Calculated properties

| formula | space group | functional | result |
|---|---|---|---|
| GaAl₂BAs₄ | Pmm2, orthorhombic | GFN1-xTB (tight binding) | mean atomic volume 20 Å^3/atom |
| SbInO₃ | Pna2₁, orthorhombic | GGA-PBEsol | bulk modulus 96 GPa |